{"compound": "ordered Mg0.5Hg0.5Te", "space_group": "Pmn21", "system": "at p = 2 GPa", "method": "PET-MAD-S 1.6 (machine-learned potential)", "V/N [Å³/atom]": 33.0}
{"compound": "Na2ZnSnCl6", "space_group": "R3", "method": "PET-MAD-S 1.6 (machine-learned potential)", "elastic tensor component C44 [GPa]": 7.23, "Voigt-Reuss-Hill Poisson ratio ν_VRH": 0.396, "speed of sound (longitudinal, polycrystalline) [km/s]": 3.485, "transverse sound velocity vt of the polycrystalline aggregate [km/s]": 1.446, "θD from elastic constants [K]": 166.7}